The point defect Hf_Al in AlAs was studied in HSE06 (remark: this method missed its lab check on levels), where its full width at half maximum of the emission band at 300 K for hole capture at charge 0 equals 0.22 eV.
The point defect As_F in alpha-AlF3 was studied in DD-RSH-CAM, where its FWHM at 300 K of the luminescence from electron capture by a centre of charge +2 equals 1.02 eV.
The point defect W_In in InAl7N8 [Cm] (ordered alloy) was studied in DD-RSH-CAM, where its full width at half maximum of the emission band at 300 K for hole capture at charge +1 equals 0.62 eV.
Fe on Al's site in AlSb [F-43m] was studied in DD-RSH-CAM (remark: this method missed its lab check on levels), where its FWHM at 300 K of the luminescence from electron capture by a centre of charge 0 equals 0.19 eV.
Within DD-RSH-CAM, the point defect Mn_Sn in rutile SnO2 (remark: this method missed its lab check on levels) is found to have a full width at half maximum of the emission band at 300 K for hole capture at charge -1 of 0.64 eV.
The point defect Pt_Al in sapphire (Al2O3) was studied in HSE06, where its FWHM at 300 K of the luminescence from electron capture by a centre of charge +1 equals 0.90 eV.
Within DD-RSH-CAM, the point defect Cr_Ga in ZnInGaO4 [R3m] (remark: this method missed its lab check on levels) is found to have a FWHM at 300 K of the luminescence from electron capture by a centre of charge +1 of 0.90 eV.
Within HSE06, the point defect Cr_Ge in GeSi3 [P-4m2] (ordered alloy) (remark: this method missed its lab check on levels) is found to have a full width at half maximum of the emission band at 300 K for hole capture at charge -1 of 0.21 eV.
The point defect Mo_i in hexagonal BN was studied in HSE06 (remark: a lower state may be missing; this method missed its lab check on levels), where its FWHM at 300 K of the luminescence from electron capture by a centre of charge +1 equals 0.47 eV.
Within DD-RSH-CAM, Na on Ge's site in rutile GeO2 [P42/mnm] is found to have a FWHM at 300 K of the luminescence from electron capture by a centre of charge -2 of 0.80 eV.
The point defect Cd_Si in 4H-SiC [P63mc] (Wyckoff 2b site, 4-fold coordinated by C, mean neighbour distance 1.89 Å) was studied in HSE06, where its FWHM at 300 K of the luminescence from electron capture by a centre of charge -1 equals 0.41 eV.
The point defect Ba_Mg in normal spinel MgAl2O4 was studied in HSE06 (remark: a charge may not be stable), where its FWHM at 300 K of the luminescence from electron capture by a centre of charge +1 equals 0.73 eV.
The point defect Al_i in rutile TiO2 was studied in DD-RSH-CAM (remark: a lower state may be missing; this method missed its lab check on levels), where its full width at half maximum of the emission band at 300 K for hole capture at charge +2 equals 0.75 eV.
Within DD-RSH-CAM, the point defect Cr_i in monoclinic HfO2 [P21/c] (remark: a lower state may be missing; this method missed its lab check on levels) is found to have a FWHM at 300 K of the luminescence from electron capture by a centre of charge +3 of 0.83 eV.
The point defect Ag_W in 2H-WSe2 [P63/mmc] was studied in DD-RSH-CAM (remark: a lower state may be missing), where its FWHM at 300 K of the luminescence from electron capture by a centre of charge 0 equals 0.18 eV.
Within DD-RSH-CAM, the point defect Ti_i in sinoite (Si2ON2) (remark: a lower state may be missing; this method missed its lab check on levels) is found to have a full width at half maximum of the emission band at 300 K for hole capture at charge +1 of 0.64 eV.